Calculated properties

With r2SCAN+rVV10, we obtain for the band of the bend of OH bonded to Si (mixed with the bend of OH bonded to Ru and Si; the higher in wavenumber of 2 such; one mode per cell) at the reacting site after the step O-Ru(C5H5)* + H2O → O-Ru(OH)* + CpH (earlier: RuCp2 binds at O-H and loses Cp as CpH) on hydroxylated α-cristobalite SiO2(101) (single silanols, 4.9 OH/nm²) (1.6 nm² surface cell) (remark: not checked against measurements; the product may have lower forms) an infrared intensity (per cell, field normal to the surface) of 95 km/mol.
With rev-vdW-DF2, we obtain for the band of the O-H stretch of hydrogen-bonded OH bonded to two Al (one mode per cell) at the reacting site before the step Ru(chd)(CO)3 → Ru(chd)(CO)2* + CO (chd = 1,3-cyclohexadiene) on surface-hydroxylated α-Al2O3(0001) with bridge-bonded OH at an areal density of 15.3 nm⁻² (1.4 nm² surface cell) (remark: not checked against measurements) an infrared intensity (per cell, field normal to the surface) of 0.2 km/mol.
Calculations on the band of the N-H stretch of NH bonded to two Si (2 modes per cell) on amorphous Si3N4 with 4.3 F and 4.3 NH per nm² (1.2 nm² surface cell) with PBEsol (remark: not checked against measurements; one small patch, and a learned potential made the glass; rough, from few k-points) yield an infrared intensity (per cell, summed over both in-plane directions) of 18 km/mol.
Calculations on the band of the Si-N stretch of N bonded to two C and Si (mixed with the symmetric N-C stretch of CH3 bonded to N; one mode per cell) at the reacting site after the step HfCp(NMe2)3 → Hf(C5H5)(NMe2)2* + NMe2* on clean (100) face of silicon with p(2×2)-ordered buckled dimers (1.2 nm² surface cell) with rev-vdW-DF2 (remark: not checked against measurements; the product may have lower forms) yield an infrared intensity (per cell, field normal to the surface) of 4.3 km/mol.
With r2SCAN+rVV10, we obtain for the band of the antisymmetric deformation of CH3 bonded to Al (2 modes per cell) at the reacting site after the step O-H* + AlMe3 → O-AlMe2* + CH4 on hydroxylated (-111) surface of monoclinic HfO2 with 2.3 terminal OH/nm² and 2.3 bridging OH/nm² (1.3 nm² surface cell) (remark: not checked against measurements; the product may have lower forms) an infrared intensity (per cell, field normal to the surface) of 0.5 km/mol.
Calculations on the band of the Ga-O stretch of O bonded to Ga, In and Zn (mixed with the Zn-O stretch of O bonded to two Ga and two Zn; one mode per cell) at the reacting site before the step O-H* + O-ZnEt* → (O)2Zn* + C2H6 (earlier: ZnEt2 binds at O-H and loses Et as C2H6) on a-InGaZnO4 terminated by OH at an areal density of 6.9 nm⁻² (1.2 nm² surface cell) with PBEsol (remark: not checked against measurements; one small patch, and a learned potential made the glass; less sure, as it couples to atoms that were held; rough, from few k-points) yield an infrared intensity (per cell, summed over both in-plane directions) of 510 km/mol.